First-principles data

r2SCAN meta-GGA predicts that the scandium carbide Sc3C4 (P2/c) has a magnetic moment per atom of 0.00 Bohr magnetons per atom.
HSE06 hybrid DFT gives WSb2O6 (Pc) a magnetic moment per atom of 0.00 Bohr magnetons per atom.